Mo_4 cluster on α-cristobalite SiO2(101) with 4.9 Si-CH3 groups per nm², lowest flat-lying form; r²SCAN+rVV10; shortest Mo-Mo distance within the cluster 2.26 Å; shortest distance to a surface H atom 2.25 Å; net Bader charge on the cluster 0.22 e; net Hirshfeld spin moment on the cluster 0.0 μB; adhesion energy against the free cluster frozen in this shape (positive if bound) 0.74 eV
the gas-phase ion-pair formation e⁻ + SnMe(OH)3 → Sn(OH)3⁻ + CH3⁺ + e⁻; B2GP-PLYP-D3(BJ)//ωB97X-D3(BJ) (remark: not checked against measurements); thermochemical threshold energy at 0 K 9.64 eV
bare (10-10)-oriented AlN substrate, etch step *NH + HCl(g) → Cl (on 1 Al) + *NH-H (HCl splitting its H-Cl bond; once the site has reacted with 1 HCl), 0.93 nm² cell; HSE06-D3(BJ)//r²SCAN+rVV10 (remark: not checked against measurements); adsorption energy before reaction (negative if bound) -0.63 eV; reaction energy (from the separated reactants to the product) -2.37 eV
non-crystalline Y2Si2O7, reaction Y-O + H2O → Y-OH + H-O of one molecule with one Y-O bond, at one 2.31 Å bond picked as typical, with the attacked Y bonded to 7 O, and the leaving O to 1 Si and 2 Y at angles of 87° and 127° to the bond, at the transition state; r²SCAN+rVV10 (remark: a learned potential made the glass; other bonds change too; the highest of 2 saddles; the H passes by way of another atom; the attacked bond doesn't fully break); Bader charge of the attacked Y 2.29 e; Bader charge of the leaving O -1.50 e; Bader charge of the molecule's O -1.40 e; Bader charge of the transferred H 0.65 e
melt-quenched amorphous InGaZnO4 (quench rate 3 K/ps), O atom (bonded to 1 In, 1 Ga and 2 Zn; 2.90 Å from the defect) at an O vacancy holding two H (charge 0; as two H on metals; the missing O was bonded to 2 In, 1 Ga and 1 Zn; nearest metals Ga at 1.7 Å, Zn at 2.0 Å, In at 2.2 Å, In at 2.6 Å and Zn at 3.3 Å); DFT-r2SCAN (remark: such values missed their lab check; a learned potential made the glass); quadrupole coupling C_Q of ¹⁷O 2.20 MHz; field-gradient asymmetry η 0.29
amorphous Si2N2O with 1.7 NH2, 3.4 OH and 3.4 NH per nm², etch step (*NH)2(*O)SiF + HF(g) + H2O(g) → (*NH)2SiF2 + *OH + H2O(g) (HF breaking the Si-O back bond, with H2O as the proton's relay), at the Si that starts bonded to F at 1.59, O at 1.64, N at 1.69 and N at 1.71 Å, whose 1.64 Å bond breaks, 1.18 nm² cell; r²SCAN+rVV10 (remark: its edge-sharing tetrahedra may be unusually reactive; one patch of a glass that a learned potential made; one site of one small amorphous model; the surface is metastable, as it has a lower form); zero-point correction to the reaction energy (from the separated reactants to the separated products) 0.09 eV
RuH2(PF3)3 on Ru(0001); rev-vdW-DF2 (remark: some starts fell apart, so it may be short-lived); shortest bond from adsorbate Ru to surface Ru 2.75 Å; shortest bond from adsorbate H to surface Ru 1.94 Å; Ru-P bond length within the adsorbate 2.21 Å; longest F-P bond length within the adsorbate 1.58 Å; Ru-H bond length within the adsorbate 1.94 Å
CHCC(C)CHCHC adsorbed on Ir(211); rev-vdW-DF2; net Bader charge on the adsorbate -0.86 e; work function change on adsorption (one adsorbate per 1.09 nm²) -0.67 eV; highest harmonic wavenumber of the adsorbate 3077 cm-1
Sn-doped monoclinic HfO2 (P21/c) with 6.25% of cation sites doped and uncompensated O vacancies on 1.56% of O sites, stress-free, one quasi-random Hf30Sn2O63 cell; r²SCAN+rVV10 (remark: not checked against measurements); shortest edge of the pseudocubic cell 5.078 Å; middle edge of the pseudocubic cell 5.183 Å; longest edge of the pseudocubic cell 5.264 Å
TaO2 (space group I4_1/a); optB88-vdW//rev-vdW-DF2 (remark: not checked against measurements); harmonic free energy of formation at 200 °C (from solid Ta and O2 gas at 1 bar) -2.550 eV/atom; harmonic free energy of formation at 300 °C (from solid Ta and O2 gas at 1 bar) -2.489 eV/atom; harmonic free energy of formation at 400 °C (from solid Ta and O2 gas at 1 bar) -2.428 eV/atom
Pt_4/CH3–Si(111) (one CH3 on each top-layer Si atom), lowest heaped or upright form; r²SCAN+rVV10; shortest Pt-Pt distance within the cluster 2.49 Å; shortest distance to a surface H atom 1.79 Å; net Bader charge on the cluster -0.17 e; net Hirshfeld spin moment on the cluster 1.9 μB; adhesion energy against the free cluster frozen in this shape (positive if bound) 2.03 eV
c-BN, boron–nitrogen divacancy (V_B–V_N), charge +2, spin 1, about C3v symmetry, nucleus: B with 4 N at 1.56 to 1.57 Å, 3.86 Å from the atom with the most spin, mean of 6 alike; DFT-HSE06 (remark: in a test radical the isotropic part was over 25% off the all-electron value); principal ¹¹B hyperfine value (smallest in size) 0.16 MHz; principal ¹¹B hyperfine value (middle in size) 0.23 MHz; principal ¹¹B hyperfine value (largest in size) 1.41 MHz; core-polarization part of the isotropic ¹¹B hyperfine coupling -0.20 MHz